Calculated properties

At the r2SCAN+rVV10 level, CoZn<sub>23</sub>Cd<sub>8</sub>Te<sub>32</sub> (P-42m) shows a crystal density of 5.74 g cm⁻³, a signed distance to the hull of all other phases (positive above) of 18 meV per atom, a cohesive energy of 2.60 eV/atom and a Fermi-level density of states of 0.00 per eV per atom.
According to r2SCAN, Sc5Se6 (C2/m) has a rigidity modulus of 49 GPa and a Young's modulus of 119 GPa.
At the r2SCAN level, a neutral missing N atom (v<sub>N</sub>) in Hf<sub>3</sub>Sc<sub>2</sub>N<sub>4</sub> (C2/m) (N-rich growth conditions) shows a formation energy of 4.3 eV.
According to r2SCAN+rVV10, Ag8Hg16In7RuSe32 (P1) has a formation energy of -0.3 eV/atom.
According to r2SCAN+rVV10, In<sub>3</sub>PS<sub>3</sub> (P3m1) has an average volume per atom of 24 Å3/atom.
According to RPBE, the (001) surface of Cu2O(SO4) (C2/m) (slab: large) (remark: relaxed again to a c axis 7% longer than its try's) has a ΔE_H (RPBE) of -1.02 eV.
At the r2SCAN level, AlCo<sub>4</sub>Si<sub>3</sub> (R3) shows a rigidity modulus of 130 GPa and a Young's modulus of 325 GPa.
According to r2SCAN+D4, Bi<sub>4</sub>Te<sub>3</sub>Se<sub>3</sub> (R3m) has a rigidity modulus of 18 GPa and a Young's modulus of 44 GPa.